DFT-r2SCAN run on amorphous form of Ga2O3, O atom (bonded to 3 Ga at 1.86 to 1.97 Å), sample 7, generated by quenching, no defect introduced (remark: such values missed their lab check; a learned potential made the glass) finished: ¹⁷O C_Q = 6.43 MHz, EFG tensor asymmetry = 0.56
optB86b-vdW run on bilayer of GaSe-type GaInS2 (S-Ga-In-S from the bottom) on HfSe2 in AbC AccA stacking, atomic planes listed from the bottom, A/B/C for anions, layers strained to share one in-plane unit cell (remark: not checked against measurements; sensitive to the choice of valence shells) finished: spacing of the atomic planes bounding the van der Waals gap = 3.080 Å
HSE06 at r²SCAN's lattice run on zinc-blende Si0.5Ge0.5, phosphorus-for-germanium substitution (P_{Ge}), an ordered alloy, charge +1, Td symmetry, local vibrational mode: the highest of 2, 3-fold degenerate finished: harmonic frequency calculated in the 64-atom host supercell with one k-point = 435 cm^-1
harmonic transition-state theory on optB88-vdW//rev-vdW-DF2 run on reaction Ti(CH3)2(NH3)Cp2* → Ti(CH3)(NH3)Cp2* + CH3* on N/Ti-terminated TiN(100) (remark: the same calculation in rev-vdW-DF2 missed its lab check on barriers) finished: log10(k_f/s⁻¹) at 200 °C = 7.5, log10(k_f/s⁻¹) at 300 °C = 8.6, log10(k_f/s⁻¹) at 400 °C = 9.3, log10 of the reverse rate coefficient in s⁻¹ per surface site at 300 °C, for unit coverages of the reacting species = 6.2